First-principles data

At the ωB97M-V/SMD//B3LYP-D4 level, the wet-etch step hydrolysing the Si-H bond of SiH(GeH3)2-H (SiGe cluster model) with water and assisting H3PO4 (reactants plus 3 explicit H2O, etchant conc. 1 M, direct non-adduct route) (remark: this method missed its lab check) shows a Gibbs energy of activation at 25 °C taken as the largest increase from the reactants or any preceding minimum of 139.3 kJ/mol, a common logarithm of the transition-state theory (TST) rate per bond per second in 1 molar etchant at 25 °C of -11.6 and a decimal logarithm of the second-order Eyring rate coefficient per bond in dm³ mol⁻¹ s⁻¹ at 25 °C and infinite dilution of -11.6.
At the HSE level, a pair made of a Ba-on-Hf substitution and the O vacancy (Ba_Hf–V_O) in monoclinic HfO2 (oxygen site having 3 hafnium neighbours, mean distance 2.08 Å, excess of spin-up over spin-down worth 0 μB at charge 0 and 1 μB at charge -1) (remark: the host also self-traps holes; such energies were too low in their lab check) shows an Eem for hole capture at q = -1 (vertical, if radiative) of 3.39 eV.
According to rev-vdW-DF2, the band of the twist of SiH2 bonded to two O (one mode per cell) at the reacting site after the step O-SiH3* + H2O → O-SiH2(OH)* + H2 (earlier: SiH3(NiPr2) binds at O-H and loses NiPr2 as HNiPr2) on amorphous InGaZnO4 with 6.9 OH per nm² (1.2 nm² cell) (remark: not checked against measurements; one small patch, and a learned potential made the glass; the product may have lower forms) has an out-of-plane IR intensity per cell of 4.8 km/mol.
According to HSE, Rh on Ti's site in Pb2ZrTiO6 (space group R3m) (remark: less sure for a partly filled d or f shell; the host's gap is unsure) has a (+/0) charge transition level above the VBM of 0.70 eV, a (+/0) charge transition level below the CBM of 3.22 eV, a (0/-) charge transition level above the VBM of 0.98 eV and a (0/-) charge transition level below the CBM of 2.93 eV.
According to DD-r2SCAN, a B self-interstitial (B_i) in BN (space group F-43m, No. 216) (μ_tot(q = 0) = 1 μB, μ_tot(q = -1) = 0 μB) has a configuration-coordinate difference ΔQ between the q = 0 and q = -1 equilibrium geometries of 0.43 amu^½ Å and a maximum displacement of any atom between the q = 0 and q = -1 geometries of 0.05 Å.
At the HSE level, a regular O atom (as a self-trapping site) near the interface of amorphous HfO2 on amorphous SiO2 (1.1 Å into the amorphous HfO2 from interface 1, at a site bonded to 2 Hf, Fermi level at the VBM of amorphous HfO2) (remark: one site in one model; not checked against measurements) shows a formation energy relative to the as-built neutral site at charge +2 of -0.70 eV, a formation energy relative to the as-built neutral site at charge +1 of -0.13 eV and a formation energy relative to the as-built neutral site at charge 0 of 0.00 eV.
At the GGA-PBEsol level, Cr at the Σ13 (431)[-111] symmetric tilt grain boundary in bcc Mo (A = 1.01 nm² per solute) (remark: the same calculation in r2SCAN missed its lab check) shows a solute binding energy at the most stable site relative to a substitutional site in bulk Mo, negative if bound of -0.52 eV.
At the rev-vdW-DF2 level, the reaction AlH(dmap)* → AlH* + dmap* on Al/Cu-terminated θ-CuAl2(101) (dmap: 1-dimethylamino-2-propoxide) (remark: this method missed its lab check; the surface itself rearranges; DFT didn't follow the whole path) shows an activation energy from the adsorbed reactant of 1.09 eV.